{"compound": "As2Se3 glass", "system": "reaction Se-Se + HF → Se-F + H-Se of one molecule with one Se-Se bond, at one 2.35 Å bond picked for a low transition state, for a low product and as typical, with the attacked Se bonded to 1 Se and 1 As, and the leaving Se to 1 Se and 1 As at an angle of 101° to the bond", "method": "rev-vdW-DF2 on r²SCAN+rVV10 geometries", "remark": "not checked against measurements; a learned potential made the glass", "reactant complex energy with respect to the isolated molecule and the empty glass [eV]": -0.25}
{"compound": "hydrogenated amorphous silicon carbide (SiC:H) with 42% H (modelled as Si40C44H60)", "system": "reaction Si-CH3 + H2S → Si-SH + CH4 of one molecule with one Si-CH3 bond, at one 1.85 Å bond picked for a low transition state, with the attacked Si bonded to 4 C, and the leaving C to 3 H and 1 Si at angles of 105°, 111° and 116° to the bond", "method": "PBE0-D3(BJ) on r²SCAN+rVV10 geometries", "remark": "not checked against measurements; the glass is a bond-switching model", "reactant complex energy with respect to the isolated molecule and the empty glass [eV]": -0.10}
{"compound": "GeSe2 glass", "system": "reaction Se-Se + HCl → Se-Cl + H-Se of one molecule with one Se-Se bond, typical homopolar bond of 2.35 Å, target Se with 1 Se and 1 Ge neighbours, departing Se with 1 Se and 1 Ge neighbours, making 96° with the bond", "method": "PBE0-D3(BJ) on r²SCAN+rVV10 geometries", "remark": "not checked against measurements; a learned potential made the glass", "reactant complex energy with respect to the isolated molecule and the empty glass [eV]": -0.29}
{"compound": "low-density amorphous SiO2", "system": "reaction Si-O + HCl → Si-Cl + H-O of one molecule with one Si-O bond, single reaction site picked for a low TS: breaking bond 1.62 Å, first shell of attacked Si 4 O, first shell of leaving O 2 Si, angle at leaving atom 129°", "method": "rev-vdW-DF2 on r²SCAN+rVV10 geometries", "remark": "not checked against measurements; the glass is a bond-switching model", "reactant complex energy with respect to the isolated molecule and the empty glass [eV]": -0.32}
{"compound": "La2Si2O7 glass", "system": "reaction La-O + NH3 → La-NH2 + H-O of one molecule with one La-O bond, at one 2.16 Å bond selected for low transition-state and product energies, attacked La coordinated by 6 O, leaving O by 3 La, La–O–La angles of 127° and 138° to the breaking bond", "method": "PBE0-D3(BJ) on r²SCAN+rVV10 geometries", "remark": "not checked against measurements; a learned potential made the glass; the search is unsure in glasses with a metal", "reactant complex energy with respect to the isolated molecule and the empty glass [eV]": -1.15}
{"compound": "amorphous Ga2O3", "system": "reaction Ga-O + HF → Ga-F + H-O of one molecule with one Ga-O bond, at one 1.84 Å bond picked as typical, with the attacked Ga bonded to 5 O, and the leaving O to 3 Ga at angles of 99° and 129° to the bond", "method": "PBE0-D3(BJ) on r²SCAN+rVV10 geometries", "remark": "not checked against measurements; a learned potential made the glass; other bonds change too; the search is unsure in glasses with a metal", "reactant complex energy with respect to the isolated molecule and the empty glass [eV]": -0.62}
{"compound": "amorphous SiOCN with 11% H (modelled as Si40O40N18C10H14)", "system": "reaction Si-C + HBr → Si-Br + H-C of one molecule with one Si-C bond, at one 2.03 Å bond picked for a low transition state, with the attacked Si bonded to 1 O, 1 N and 2 C, and the leaving C to 4 Si at angles of 99°, 115° and 116° to the bond", "method": "r²SCAN+rVV10", "remark": "not checked against measurements; the glass is a bond-switching model", "reactant complex energy with respect to the isolated molecule and the empty glass [eV]": -0.55}